First-principles data

According to ωB97M-V/SMD//B3LYP-D4, aqueous-phase scission of the indium–nitrogen bond in In(OH)2(H2O)-NHIn(OH)2(H2O) (a molecular model for InN) by HCl (route starting with metal binding of the new group, in 1 M pre-associated etchant with 3 extra explicit solvent waters) (remark: this method missed its lab check; includes the metal's uptake of water; the metal may hold too few waters; forms with a further bridge, which can be much lower, were left out) has a Gibbs energy of the reactant complex relative to the separated reactants (25 °C) of -83.9 kJ/mol, a Gibbs energy of the intermediate relative to the separated reactants (with the bond whole and a new group other than water on the metal, 25 °C) of -101.3 kJ/mol, a Gibbs energy of the second transition state relative to the separated reactants (In-N breaks, 25 °C) of -41.8 kJ/mol and a Gibbs energy of the product complex relative to the separated reactants (25 °C) of -93.9 kJ/mol.

According to PBE0-D3(BJ)/SMD//B3LYP-D4, the cleavage of the Ta-N bond by aqueous F⁻ in the TaO(OH)2-NHTaO(OH)2 cluster model of an oxidized Ta nitride surface (plus 3 explicit H2O, etchant conc. 1 M, route beginning with attachment of the incoming group to the metal) (remark: this method missed its lab check; includes the metal's uptake of water; the metal may hold too few waters; forms with a further bridge, which can be much lower, were left out) has a Gibbs energy of the reactant complex relative to the separated reactants (25 °C) of -65.3 kJ/mol, a Gibbs energy of the first transition state relative to the separated reactants (Ta-F forms and H transfer, 25 °C) of -50.7 kJ/mol, a Gibbs energy of the intermediate relative to the separated reactants (with the bond whole and a new group other than water on the metal, 25 °C) of -124.7 kJ/mol, a Gibbs energy of the second transition state relative to the separated reactants (Ta-N breaks, 25 °C) of -82.9 kJ/mol and a Gibbs energy of the product complex relative to the separated reactants (25 °C) of -152.9 kJ/mol.